Q: What does PET-MAD-S 1.6 (machine-learned potential) give for a neutral missing Be atom (12-fold site) in Ta$_{2}$Be$_{17}$ (R-3m) (38-atom supercell, Ta-rich conditions)?
A: The formation energy is 1.4 eV.

Q: What does r²SCAN+D3(BJ)-ATM give for a neutral missing Si atom in NbCaSi$_{2}$O$_{7}$ (C2) (33 atoms per supercell, pure elements as reference) (remark: doubtful: it includes the strain energy of another functional's geometry)?
A: The formation energy is 4.2 eV.

Q: What does GGA-PBEsol give for a neutral Si vacancy in YCuSi (P-6m2) (36-atom cell, from the pure elements) (remark: doubtful: it relaxed to a cell whose proportions differ from the given one's by over 8%)?
A: The formation energy is 2.7 eV.

Q: What does r²SCAN+rVV10 give for a neutral missing Zn atom in ZnCd$_{3}$STe$_{3}$ (Amm2) (32 atoms per supercell, pure elements as reference)?
A: The formation energy is 2.0 eV.

Q: What does r²SCAN give for a neutral H interstitial in BaSrMgPd (R3m) (28-atom cell, from the pure elements)?
A: The formation energy is -0.6 eV.

Task: estimate the r²SCAN result for a neutral Hf antisite on the Ta site (site 5 of 5) in Ta$_{7}$HfC$_{8}$ (P2/m) (32 atoms per supercell, pure elements as reference).
Answer: formation energy -0.9 eV

Task: estimate the SevenNet-0 (machine-learned potential) result for a neutral O vacancy (site 1 of 3) in SrCaHf2O6 (Imm2) (30-atom cell, from the pure elements).
Answer: formation energy 7.7 eV

Q: What does PET-MAD-S 1.6 (machine-learned potential) give for a neutral Ca antisite on the Sn site in SnInPd$_{4}$Ca$_{2}$ (P-3m1) (32 atoms per supercell, pure elements as reference)?
A: The formation energy is 0.7 eV.

Task: estimate the r²SCAN+SOC result for a neutral missing Zr atom (site 2 of 5) in Al$_{3}$Zr$_{12}$Hf (P4/mmm) (32 atoms per supercell, pure elements as reference).
Answer: formation energy 2.0 eV

Task: estimate the HSE result for neutral Cu in an interstitial position in Cs$_{2}$SbSnH (P-1) (30 atoms per supercell, pure elements as reference) (remark: doubtful: it includes the strain energy of another functional's geometry).
Answer: formation energy 1.3 eV

Q: What does WC give for a neutral missing Y atom in Al$_{3}$Ga$_{3}$Y$_{2}$ (Pmmm) (32 atoms per supercell, pure elements as reference) (remark: doubtful: it includes the strain energy of another functional's geometry)?
A: The formation energy is 2.9 eV.

Q: What does rev-vdW-DF2 give for a neutral missing Pt atom (site 2 of 4) in Pt$_{4}$S$_{2}$Se$_{3}$Te$_{3}$ (Pm) (24 atoms per supercell, pure elements as reference) (remark: doubtful: it includes the strain energy of another functional's geometry)?
A: The formation energy is 1.5 eV.

Task: estimate the LDA result for a neutral O interstitial in Al8As7Sb (Cm) (48-atom cell, from the pure elements) (remark: doubtful: it includes the strain energy of another functional's geometry).
Answer: formation energy -2.0 eV

Task: estimate the SevenNet-l3i5 (machine-learned potential) result for neutral interstitial C in Ga$_{2}$Hf$_{8}$C$_{3}$N$_{3}$ (P-3m1) (48 atoms per supercell, pure elements as reference).
Answer: formation energy 0.6 eV

Task: estimate the MACE-MPA-0 (machine-learned potential) result for a neutral Br vacancy (site 2 of 2) in MnBr2 (P63mc) (24-atom cell, Br-rich) (remark: doubtful: it includes the strain energy of another functional's geometry).
Answer: formation energy 2.6 eV

Q: What does r²SCAN+D3(BJ)-ATM give for a neutral missing In atom (site 1 of 2) in Al$_{2}$In$_{2}$BAs$_{5}$ (R3m) (40 atoms per supercell, pure elements as reference) (remark: doubtful)?
A: The formation energy is 2.4 eV.

Q: What does GGA-PBEsol give for a neutral Ta vacancy (next to 12 Al) in Ta2CuAl5 (P4/mmm) (32-atom cell, from the pure elements)?
A: The formation energy is 1.0 eV.

Task: estimate the HSE result for a neutral Cu vacancy (next to 2 In and 6 Sn) in AuCuInSn3 (P3m1) (36-atom cell, from the pure elements) (remark: doubtful: it includes the strain energy of another functional's geometry).
Answer: formation energy 0.2 eV

Task: estimate the rMS-RPBEl result for neutral interstitial Hf in Nb$_{2}$Hf$_{2}$C$_{3}$ (P-1) (35 atoms per supercell, pure elements as reference) (remark: doubtful: it includes the strain energy of another functional's geometry).
Answer: formation energy 6.5 eV

Task: estimate the BEEF-vdW result for a neutral Cu antisite on the Ir site (next to 8 Al, 3 Cu and 3 Ir) in Al$_{4}$CuNi$_{2}$Ir (Pmm2) (32 atoms per supercell, pure elements as reference) (remark: doubtful: it includes the strain energy of another functional's geometry).
Answer: formation energy 1.4 eV

Q: What does r²SCAN-L give for a neutral missing Se atom (site 4 of 6) in TaHfTiSe$_{6}$ (P3m1) (36 atoms per supercell, pure elements as reference) (remark: doubtful: it includes the strain energy of another functional's geometry)?
A: The formation energy is 2.4 eV.

Q: What does optB88-vdW give for neutral Li in an interstitial position in BiScBa$_{2}$O$_{6}$ (R-3) (30 atoms per supercell, pure elements as reference) (remark: doubtful: it includes the strain energy of another functional's geometry)?
A: The formation energy is 0.0 eV.

Q: What does GGA-PBEsol give for a neutral missing Zn atom in ZnNi$_{2}$La$_{2}$ (Immm) (30 atoms per supercell, pure elements as reference)?
A: The formation energy is 1.6 eV.

Q: What does GGA-PBEsol give for a neutral Mo antisite on the Ti site in MoTiCN (P6$_{3}$mc) (32 atoms per supercell, pure elements as reference)?
A: The formation energy is 0.6 eV.

Q: What does r²SCAN give for a neutral missing O atom (site 6 of 6) in AlInCd$_{3}$O$_{6}$ (R3m) (33 atoms per supercell, pure elements as reference)?
A: The formation energy is 3.8 eV.

Task: estimate the TM result for a neutral missing Hf atom (site 1 of 4) in Hf$_{4}$S$_{3}$Se$_{3}$Te$_{2}$ (P3m1) (36 atoms per supercell, pure elements as reference) (remark: doubtful: it includes the strain energy of another functional's geometry).
Answer: formation energy 7.5 eV

Task: estimate the GGA-PBEsol result for a neutral Na antisite on the At site in LuNaCs$_{2}$At$_{6}$ (Fm-3m) (30 atoms per supercell, pure elements as reference).
Answer: formation energy 3.2 eV

Task: estimate the HSE result for a neutral missing P atom (site 2 of 3) in Ga$_{3}$In$_{2}$P$_{5}$ (C2) (30 atoms per supercell, pure elements as reference) (remark: doubtful: it includes the strain energy of another functional's geometry).
Answer: formation energy 3.6 eV

Task: estimate the BLYP result for a neutral Zn antisite on the Sn site in SnZn$_{2}$Mg$_{3}$ (P4/mmm) (54 atoms per supercell, pure elements as reference) (remark: doubtful: it includes the strain energy of another functional's geometry).
Answer: formation energy -0.2 eV

Q: What does HSE give for a neutral O vacancy (site 4 of 5) in NbTi5O12 (C2/m) (36-atom cell, from the pure elements) (remark: doubtful: it includes the strain energy of another functional's geometry)?
A: The formation energy is 5.4 eV.

Task: estimate the AM05 result for a neutral missing Pu atom in cubic Laves phase Al$_{2}$Pu (24-atom supercell, Pu-rich conditions) (remark: doubtful: it includes the strain energy of another functional's geometry).
Answer: formation energy 3.0 eV

Task: estimate the r²SCAN result for a neutral S interstitial in Sc3SiS2 (Immm) (30-atom cell, from the pure elements).
Answer: formation energy 1.7 eV